| formula | case | functional | remark | result |
|---|---|---|---|---|
| neutral N atom interacting with a neutral Ba atom in vacuum | lowest electronic state found, classical scattering by the repulsive part of the potential, by centre-of-mass energy | scalar-relativistic CCSD(T) | not checked against measurements | momentum transfer cross-section σ_mt at a collision energy of 100 eV 3.10 Å²; momentum transfer cross-section σ_mt at a collision energy of 300 eV 1.84 Å²; momentum transfer cross-section σ_mt at a collision energy of 1000 eV 0.876 Å² |
| the reaction RhCl3* + Si* → RhCl2* + SiCl* on Si-terminated MnP-type RhSi(011) (axes b < a < c) | - | harmonic transition-state theory on rev-vdW-DF2 | this method missed its lab check on barriers; the saddle has no imaginary mode on a rigid slab; the barrier may be too low, as DFT didn't follow the whole path | log10 of the site-normalized forward rate constant in s⁻¹ at unit coverages, 200 °C 10.5; log10 of the site-normalized forward rate constant in s⁻¹ at unit coverages, 300 °C 10.9; log10 of the site-normalized forward rate constant in s⁻¹ at unit coverages, 400 °C 11.2; log10 of the site-normalized backward rate constant in s⁻¹ at unit coverages, 300 °C 6.0 |
| SiClF2* → SiClF* + F* on the Si-terminated TaSi2(10-12) surface | - | harmonic transition-state theory on optB88-vdW//rev-vdW-DF2 | the same calculation in rev-vdW-DF2 missed its lab check on barriers; a lower minimum than the products' lies just after the saddle | log10 of the site-normalized backward rate constant in s⁻¹ at unit coverages, 300 °C 13.0 |
| wurtzite GaN | Co substituting for Ga, net spin 5 μB at charge +1 and 4 μB at charge 0 | DD-r²SCAN | - | ΔQ (+1/0) 0.91 amu^½ Å; peak atomic displacement for the +1/0 charge-state pair 0.05 Å |
| first transition state in the aqueous cleavage of the Si-O bond of Si(OH)F2-OSiH3 (a cluster model of SiO2) by HF with H3PO4 | 3 further explicit waters, etchant at 1 mol/L, its parts already together, associative path; at this point: Si-F forms and H transfer | ωB97M-V/SMD//B3LYP-D4 | - | Wiberg bond index (WBI) for the Si-O bond to the departing group 0.74; intrinsic atomic orbital (IAO) charge on the Si center 2.02 e; IAO partial charge of the leaving oxygen atom -1.02 e; bond order (Wiberg) of the nascent Si–F bond 0.18 |
| O(2×2)/Ru(0001) surface with hcp-site O at 1/4 ML coverage | adsorbed product of the step NH3 → NH2* + H* (NH3 dissociates at a bond to H), coverage 0.99 per nm² | r²SCAN on r²SCAN+rVV10 geometries | the product may have lower forms | work function (WF) of the surface with the adsorbed species 4.82 eV |
| otherwise clean Ge(001)-2×1 having one Sb atom as dimer partner of the first atom | reaction Cl* + H* → HCl(g) (recombinative desorption) at neighbouring atoms of two dimers in one row (Ge-Cl and Ge-H), 2.56 nm² cell | r²SCAN+rVV10 | this method missed its lab check on barriers; no saddle was found | E_act 2.05 eV |
| the reaction Mo(N(CH3)2)4* → Mo(CH3NCH2)(N(CH3)2)3* + H* on Mo(110) precovered with 9.1 C per nm² | 1.75 nm² cell | harmonic transition-state theory on rev-vdW-DF2 | this method missed its lab check on clean surfaces' barriers; the surface itself rearranges; the layer rearranges into a lower form than its reference; it may split as it lands; the layer has a lower arrangement that the search missed; counts from the reactant's rearranged layer; may include a further rebuilding of the surface | base-10 logarithm of the forward reaction rate constant in s⁻¹ at 200 °C 5.3; base-10 logarithm of the forward reaction rate constant in s⁻¹ at 300 °C 6.6; base-10 logarithm of the forward reaction rate constant in s⁻¹ at 400 °C 7.5 |